Computed values

formula	space group	case	method	remark	result
GeSc2Se2Te2	Imm2	-	DFT (r2SCAN)	-	directionally averaged hole effective mass (harmonic mean) 0.157 mₑ
cubic perovskite AlYO$_{3}$	-	-	AM05	-	directionally averaged hole effective mass (harmonic mean) 0.720 mₑ
HfSi$_{3}$C$_{4}$	P3m1	pressurized to 10 GPa	LAK	-	directionally averaged hole effective mass (harmonic mean) 2.428 mₑ
zincblende AlP	F$\bar{4}$3m	under biaxial strain of +0.8% in the (110) plane	GLLB-SC	-	directionally averaged hole effective mass (harmonic mean) 0.389 mₑ
cubic ZrSrO$_{3}$	Pm$\bar{3}$m	under biaxial strain of +1% in the (111) plane	WC	-	directionally averaged hole effective mass (harmonic mean) 1.248 mₑ; E(ε) − E(0) 2.510 meV atom⁻¹; average of the two in-plane principal stresses (tension taken as positive) 2.783 GPa
Zn$_{5}$MgO$_{6}$	P3m1	(0001) plane strained biaxially by +2%, remaining dimensions unchanged	DFT-PBE	-	directionally averaged hole effective mass (harmonic mean) 0.647 mₑ
BaSnZr2O6	I-42m	-	DFT (LDA)	doubtful	directionally averaged hole effective mass (harmonic mean) 1.211 mₑ
Sc2GaAlO6	R3	-	MS2	-	directionally averaged hole effective mass (harmonic mean) 1.570 mₑ